DFT results

## Np<sub>2</sub>TaRh<sub>9</sub> [P-3m1]
HISS results
remark: doubtful: the cell isn't fully relaxed
calculated E<sub>gap</sub>: 0.00 eV

## AcCd<sub>2</sub>BiO<sub>6</sub> [R3], O-site N (N<sub>O</sub>) (site 1 of 2), 1 in 18
r2SCAN meta-GGA results
unit-cell edge length a: 5.859 Å
c-axis length: 15.45 Å
⟨d<sub>NN</sub>⟩ (dopant site, 4-fold coordination): 2.412 Å
ΔV<sub>atom</sub>/V<sub>atom</sub>: 0.452 %

## ZrSnS<sub>2</sub>Se<sub>2</sub> [P-3m1], Sn-site Sb (Sb<sub>Sn</sub>), 1 in 4
DFT-LDA results
remark: doubtful
total spin moment per cell: 0.495 Bohr magnetons
highest spin magnetic moment among all atomic sites: 0.068 Bohr magnetons

## Nb<sub>3</sub>W<sub>3</sub>Mo<sub>2</sub> [R-3m], neutral Mo-on-W antisite defect (Mo<sub>W</sub>) (next to 6 Nb and 2 W), 32-atom cell
r2SCAN meta-GGA results
DOS near E<sub>F</sub> (about ±0.4 eV): 0.535 states/eV per atom

## Ti<sub>2</sub>NiAs [P-1]
SOGGA results
DOS near E<sub>F</sub> (about ±0.4 eV): 0.870 states/eV per atom

## Sc<sub>2</sub>Sb [P4/nmm], (1 0 1) surface, 7.3 Å film
r2SCAN+SOC results
DOS near E<sub>F</sub> (about ±0.2 eV): 0.947 states/eV per atom

## RuPdO<sub>4</sub>, slab cut parallel to the (010) plane, about 10 Å thick ({110} on the underlying tetragonal axes), with N for the outermost O
r2SCAN meta-GGA results
electron work function: 5.79 eV

## Fe8Ga [I4/mmm], (110) surface, 11.9 Å film
BEEF-vdW results
remark: doubtful: it includes the strain energy of another functional's geometry
γ<sub>surf</sub>: 2.57 J/m2

## Si4C3Ge [Pmn21], P substituting for C (site 1 of 3), 1 in 12
r2SCAN meta-GGA results
substitution energy: 1.66 eV

## Sc3ZrGe2C2 [P3m1], Ti substituting for Sc (site 1 of 3), 1 in 12
DFT (PBEsol) results
DOS near E<sub>F</sub> (about ±0.4 eV): 0.288 states/eV per atom

## δ′-Ti<sub>2</sub>N [I4<sub>1</sub>/amd], N-site Se (Se<sub>N</sub>), 1 in 10
PET-MAD-S 1.6 (machine-learned potential) results
substitution energy: 4.85 eV

## Rh<sub>2</sub>PdSi<sub>2</sub> [P4/mbm]
N12 results
remark: doubtful: it includes the strain energy of another functional's geometry
formation energy from the elements: -0.90 eV/atom

## Zr2TaMoC4 [R3m], (11-20) surface, 4.8 Å film
HISS results
remark: doubtful: it includes the strain energy of another functional's geometry
γ<sub>surf</sub>: 3.48 J/m2

## RhNi<sub>2</sub>Al<sub>3</sub> [P4/mmm], Ni-site Li (Li<sub>Ni</sub>), 1 in 8
r2SCAN meta-GGA results
substitution energy: 0.94 eV

## Nb<sub>4</sub>N<sub>5</sub> [I4/m], Nb-site In (In<sub>Nb</sub>), 1 in 16
AM05 results
DOS near E<sub>F</sub> (about ±0.4 eV): 0.225 states/eV per atom

## Sc<sub>2</sub>PdZn<sub>6</sub> [C2/m]
r2SCAN meta-GGA results
unit-cell edge length a: 9.012 Å
b lattice parameter: 5.623 Å
c-axis length: 5.793 Å
density ρ: 6.696 g cm⁻³
mean nearest-neighbour (NN) spacing: 2.569 Å
cell angle beta (conventional cell): 95.97 degrees

## K<sub>2</sub>CdSnS<sub>4</sub> [C2], neutral S vacancy (V<sub>S</sub>) (site 1 of 2), 32-atom cell
HSE06 hybrid DFT results
calculated widest band gap in the vicinity of the Fermi level: 2.646 eV
calculated ε(lowest unoccupied) − ε(highest occupied): 2.646 eV
lab value: undoped K2CdSnS4 (monoclinic): band gap = 2.2 eV

## TaNb<sub>5</sub>Ir<sub>2</sub> [P-4m2]
r2SCAN meta-GGA results
unit-cell edge length a: 5.139 Å
c-axis length: 5.166 Å

## TaNbMnB<sub>4</sub> [Imm2]
HSE06 hybrid DFT results
magnetic moment: 0.40 μ_B/atom

## K3AlO3 [C2/m], neutral K vacancy (site 2 of 3), 28-atom cell
r2SCAN+rVV10 results
total spin moment per cell: 1 Bohr magnetons
highest spin magnetic moment among all atomic sites: 0.175 Bohr magnetons

## Zn2SiO4 [R-3], Mg substituting for Zn (site 2 of 2), 1 in 12
r2SCAN meta-GGA results
substitution energy: -2.74 eV

## KCO2H [Cmcm], (100) surface, 11.7 Å film
WC results
ionization potential: 6.80 eV

## NiMoO<sub>4</sub> [Cmcm], (1 1 0) surface, 9.4 Å film
DFT (PBEsol) results
highest spin magnetic moment among all atomic sites: 1.579 Bohr magnetons

## Ba<sub>4</sub>MgAg<sub>2</sub> [P6<sub>3</sub>/mmc]
r2SCAN meta-GGA results
unit-cell edge length a: 6.030 Å
c-axis length: 17.88 Å

## YNb<sub>2</sub>Pd<sub>9</sub> [I4/mmm]
HSE06 hybrid DFT results
DOS near E<sub>F</sub> (about ±0.4 eV): 0.286 states/eV per atom

## MgZnS<sub>2</sub> [Pnma], (0 1 0) surface, 7.3 Å film
DFT (PBEsol) results
remark: doubtful: the cells may differ in a second way, such as a distortion that only some of them made, so their differences needn't come from the stated change
conduction band minimum below the vacuum level: 3.37 eV

## Au<sub>3</sub>Sb<sub>2</sub> [Ibam], (0 1 0) surface, 22.7 Å film
SCAN+rVV10 results
DOS near E<sub>F</sub> (about ±0.2 eV): 0.426 states/eV per atom

## Sc<sub>5</sub>TiAs<sub>6</sub> [C2/m], neutral Sc vacancy (V<sub>Sc</sub>) (site 2 of 3), 36-atom cell, from the pure elements
PET-MAD-S 1.6 (machine-learned potential) results
defect formation enthalpy ΔH<sub>f</sub>: 3.97 eV

## Rb<sub>2</sub>NiBr<sub>5</sub> [I4mm], (1 0 0) surface, 7.4 Å film
r2SCAN meta-GGA results
magnetic moment: 0.12 μ_B/atom

## InGa7Te2Se6 [P1], neutral Se vacancy (site 5 of 6), 32-atom cell, from the pure elements
r2SCAN+D3(BJ) results
remark: doubtful: it includes the strain energy of another functional's geometry
defect formation enthalpy ΔH<sub>f</sub>: 3.43 eV

## Sc2S3 [Fddd], Ni substituting for Sc (site 2 of 2), 1 in 16
DFT (PBEsol) results
substitution energy: 5.73 eV

## WMo<sub>2</sub>Al<sub>8</sub> [C2/m]
DFT (PBEsol) results
lowest ω<sub>opt</sub>(Γ) (< 0 if imaginary): 124.1 cm⁻¹